Calculated properties

PBE predicts that ScBN2 [Cm] (-1% (001) biaxial strain) has an a of 14.74 Å, a lattice constant b of 2.849 Å, a c-axis lattice parameter of 5.794 Å, a crystal density of 3.597 g/cc, a nearest-neighbor distance averaged over all atoms of 1.712 Å and a shortest B–neighbor distance in the first coordination shell of 1.426 Å. PBE+D3(BJ) predicts that Ti2Se3Te [P3m1] (-1% (0001) biaxial strain) has an a of 3.457 Å, a c-axis lattice parameter of 12.79 Å, a crystal density of 5.775 g/cc, a nearest-neighbor distance averaged over all atoms of 2.586 Å, a shortest Ti–neighbor distance in the first coordination shell of 2.512 Å and a largest Ti–ligand distance in the first coordination shell of 2.799 Å.